- hydroxylated m-HfO2(-111) termination (per nm²: 2.3 terminal OH, 2.3 μ-OH, 2.3 H2O), surface Hf atom (bonded to 6 O, and to O of the adsorbate; 2.0 Å below the adsorbate-free surface's top heavy atom) beside intact adsorbed acetylacetone (enol), adsorbed at an areal density of 0.76/nm²: HSE06 ΔSCF on r2SCAN+rVV10 geometries (remark: its lab check passed, but had no case like this; its calibration, in a metal, may not carry over; at best metastable, as a reacted form is lower; less sure for a transition metal in a compound) Hf 4f7/2 core ionization energy (relative to the vacuum level of the surface with no adsorbate, calibrated using one experimental peak) 21.13 eV